TiTlF4 in No. 15 by r2SCAN+U → ΔH_f -3.15 eV atom⁻¹
SnNi4La2As3 in No. 115 by DFT (r2SCAN) → ΔH_f -0.82 eV atom⁻¹
HfZr3Ge2 in Fmm2 by DFT (r2SCAN) → ΔH_f -0.78 eV atom⁻¹
Na2UCl6 in P42/mnm by r2SCAN+U → ΔH_f -2.11 eV atom⁻¹; vs experiment: Na2UCl6 (phase not stated): formation enthalpy -441.6 kcal/mol (298 K)
C2P4O4S4F4 in No. 13 by r2SCAN+rVV10 → ΔH_f -1.15 eV atom⁻¹
AgRh2La4 in No. 9 by DFT (r2SCAN) → ΔH_f -0.56 eV atom⁻¹
Zr2FeSrN4 in No. 63 by DFT (r2SCAN) → ΔH_f -1.37 eV atom⁻¹
Pt3Tc in No. 139 by DFT (r2SCAN) → ΔH_f -0.12 eV atom⁻¹